{"compound": "α-cristobalite SiO2(101) with 4.9 Cl per nm²", "system": "reacted AlMe3 (split into C2H6AlCl (with Cl from the slab, with no bond to the surface) and CH3 (on Si)), coverage 0.61 per nm²", "method": "r2SCAN on r2SCAN+rVV10 geometries", "remark": "other products may be lower", "ΔE_vac (adsorbate-covered minus adsorbate-free surface) [eV]": 0.03}
{"compound": "NH2/H-terminated Si(100)-(2×1) (one of each per dimer, all NH2 on the same side of the dimer row)", "system": "intact adsorbed Si2Cl6, coverage 0.85 per nm²", "method": "r2SCAN on r2SCAN+rVV10 geometries", "ΔE_vac (adsorbate-covered minus adsorbate-free surface) [eV]": 1.34}
{"compound": "adsorbate-free (100) surface of Si0.5Ge0.5 with p(2×2)-ordered tilted dimers", "system": "intact adsorbed Ru(EtCp)2, coverage 0.82 per nm²", "method": "r2SCAN on r2SCAN+rVV10 geometries", "remark": "one random arrangement of the alloy; partly dissociated, with a bond stretched by over 18%", "ΔE_vac (adsorbate-covered minus adsorbate-free surface) [eV]": -1.12}
{"compound": "OH-terminated m-HfO2(001) (7.6 bridging OH nm⁻²)", "system": "reacted hexafluorobutadiene (turned into C4HF6 (with H from the slab, on Hf and O)), coverage 0.95 per nm²", "method": "r2SCAN on r2SCAN+rVV10 geometries", "remark": "other products may be lower", "ΔE_vac (adsorbate-covered minus adsorbate-free surface) [eV]": 0.00}
{"compound": "bare β-Si3N4(0001)", "system": "intact adsorbed CO2, coverage 0.67 per nm²", "method": "r2SCAN on r2SCAN+rVV10 geometries", "remark": "the surface is metastable, as it has a lower form", "ΔE_vac (adsorbate-covered minus adsorbate-free surface) [eV]": 0.01}
{"compound": "hydroxylated anatase TiO2(001), with 4.7 terminal OH per nm²", "system": "intact adsorbed imidazole, coverage 0.78 per nm²", "method": "r2SCAN on r2SCAN+rVV10 geometries", "remark": "the real surface's full reconstruction is left out", "ΔE_vac (adsorbate-covered minus adsorbate-free surface) [eV]": -1.14}
{"compound": "Ge(100)-(2×1), with one OH and one H on each dimer, and every OH on the same side of the row", "system": "reacted O3 (split into O (on Ge) and O2 (on Ge)), coverage 0.78 per nm²", "method": "r2SCAN on r2SCAN+rVV10 geometries", "remark": "other products may be lower", "ΔE_vac (adsorbate-covered minus adsorbate-free surface) [eV]": 0.26}
{"compound": "hydroxylated alpha-phase Al2O3 (0001) with 15.3 × 10¹⁴ bridging OH groups per cm²", "system": "reacted TaBr5 (turned into Br5HOTa (with OH from the slab, with no bond to the surface)), coverage 0.73 per nm²", "method": "r2SCAN on r2SCAN+rVV10 geometries", "remark": "other products may be lower", "ΔE_vac (adsorbate-covered minus adsorbate-free surface) [eV]": 1.91}